formula; symmetry; method; result
orthorhombic Ba3PuSe7; Imm2; r2SCAN+rVV10 shifted to the HSE06 gap; "index of refraction along a at a wavelength of 589 nm 2.66; refractive index for 589 nm light polarised parallel to the b-axis 2.21; refractive index at 589 nm for light polarized along c 2.66"
tetragonal Hf7ZrO16; I-4m2; r2SCAN shifted to the HSE06 gap; "ordinary index n_o at 589 nm (E ⊥ c) 2.17; refractive index at 589 nm for light polarized along c 2.08"
triclinic LiAg2CaBr6; P-1; r2SCAN+rVV10 shifted to the HSE06 gap; "principal refractive index at 589 nm (30° from a) 2.02; refractive index (589 nm, 42° from c) 2.06; principal refractive index at 589 nm (61° from a) 1.94"
tetragonal PmSmO2Cl2; P4mm; r2SCAN shifted to the HSE06 gap; "ordinary index n_o at 589 nm (E ⊥ c) 2.03; refractive index at 589 nm for light polarized along c 1.99"
monoclinic Sr2Ag3RuO6; C2/m; r2SCAN shifted to the HSE06 gap; "refractive index for 589 nm light polarised parallel to the b-axis 2.51; principal refractive index at 589 nm (5° from a) 2.56; n (λ = 589 nm, E nearly ⊥ ab) 2.80"
monoclinic PbInBrF2; P21/m; r2SCAN+rVV10 shifted to the HSE06 gap; "principal refractive index at 589 nm (18° from a) 2.19; refractive index for 589 nm light polarised parallel to the b-axis 2.21; refractive index (589 nm, 34° from c) 2.25"
tetragonal Mg30FeNbO32; P4/mmm; r2SCAN+U shifted to the HSE06 gap; "ordinary index n_o at 589 nm (E ⊥ c) 1.86; refractive index at 589 nm for light polarized along c 1.75"
Rb3Pu(PO4)2; C2/m; r2SCAN shifted to the HSE06 gap; "refractive index (589 nm, 15° from c) 1.61; refractive index for 589 nm light polarised parallel to the b-axis 1.62; principal refractive index at 589 nm (14° from a) 1.62"
monoclinic Mg(H2SO4)2(HSO4)2; P21/c; r2SCAN+rVV10 shifted to the HSE06 gap; "refractive index (589 nm, 48° from c) 1.52; refractive index for 589 nm light polarised parallel to the b-axis 1.57; principal refractive index at 589 nm (33° from a) 1.58"
K2CrMoN4; P1; r2SCAN shifted to the HSE06 gap; "refractive index (589 nm, 25° from c) 4.54; principal refractive index at 589 nm (40° from b) 4.84; principal refractive index at 589 nm (17° from a) 4.96"
monoclinic AgSiF5; C2/c; r2SCAN shifted to the HSE06 gap; "n(589 nm) for E ⊥ bc 1.46; refractive index for 589 nm light polarised parallel to the b-axis 1.46; refractive index at 589 nm for light polarized along c 1.47"
NaSr2AlP3; C2/m; r2SCAN shifted to the HSE06 gap; "refractive index for 589 nm light polarised parallel to the b-axis 2.91; refractive index (589 nm, 13° from c) 2.93; principal refractive index at 589 nm (30° from a) 3.15"
KTlMnCl4; P21/m; r2SCAN+U+rVV10 shifted to the HSE06 gap; "refractive index for 589 nm light polarised parallel to the b-axis 1.78; RI at 589 nm (almost normal to the bc plane) 1.81; refractive index (589 nm, 7° from c) 1.83"
NaPuO(PO4); C2/c; r2SCAN shifted to the HSE06 gap; "n(589 nm) for E ⊥ bc 1.69; refractive index for 589 nm light polarised parallel to the b-axis 1.73; refractive index at 589 nm for light polarized along c 2.12"
Zn5Te4Se; P3m1; r2SCAN shifted to the HSE06 gap + SOC; "ordinary index n_o at 589 nm (E ⊥ c) 2.88; refractive index at 589 nm for light polarized along c 2.93"
NaZnO; C2/m; r2SCAN shifted to the HSE06 gap; "refractive index for 589 nm light polarised parallel to the b-axis 1.81; n(589 nm) for E ⊥ bc 2.00; refractive index at 589 nm for light polarized along c 2.27"
monoclinic Cs2Sn2SeS2; C2/m; r2SCAN+rVV10 shifted to the HSE06 gap; "refractive index (589 nm, 27° from c) 2.56; principal refractive index at 589 nm (59° from a) 3.47; refractive index for 589 nm light polarised parallel to the b-axis 3.38"
C16H6AuCuF10N2; P1; r2SCAN+rVV10 shifted to the HSE06 gap; "principal refractive index at 589 nm (24° from a) 1.64; principal refractive index at 589 nm (47° from b) 1.86; principal refractive index at 589 nm (44° from b) 2.02"
monoclinic In3SbTe6; P21/m; r2SCAN shifted to the HSE06 gap + SOC; "refractive index for 589 nm light polarised parallel to the b-axis 3.72; principal refractive index at 589 nm (25° from a) 4.14; refractive index (589 nm, 51° from c) 4.19"
monoclinic Cu3Zn3(AsO4)4; P21/c; r2SCAN shifted to the HSE06 gap; "RI at 589 nm (almost normal to the bc plane) 1.80; refractive index for 589 nm light polarised parallel to the b-axis 1.87; refractive index (589 nm, 9° from c) 1.92"
triclinic AuSbF6; P-1; r2SCAN shifted to the HSE06 gap; "principal refractive index at 589 nm (47° from a) 1.56; principal refractive index at 589 nm (27° from b) 1.57; refractive index (589 nm, 29° from c) 1.62"
rhombohedral Na4AgAt5; R-3m; r2SCAN shifted to the HSE06 gap + SOC; "ordinary index n_o at 589 nm (E ⊥ c) 2.37; refractive index at 589 nm for light polarized along c 2.34"
triclinic C6H7NO5; P-1; r2SCAN+rVV10 shifted to the HSE06 gap; "refractive index (589 nm, 27° from c) 1.47; refractive index for 589 nm light polarised parallel to the b-axis 1.74; RI at 589 nm (almost normal to the bc plane) 1.98"
monoclinic La2HCl3; C2/m; r2SCAN+rVV10 shifted to the HSE06 gap; "refractive index for 589 nm light polarised parallel to the b-axis 2.22; index of refraction along a at a wavelength of 589 nm 1.95; refractive index n for 589 nm light polarised normal to (001) 2.38"